binary-encounter-Bethe (BEB) theory on Hartree-Fock orbitals with an ωB97M-V threshold run on gaseous SF6, name: sulfur hexafluoride (remark: not checked against measurements; its ionization threshold is unsure) finished: total electron impact ionisation cross-section at 500 eV = 5.17 Å², total electron impact ionisation cross-section at 1000 eV = 3.35 Å²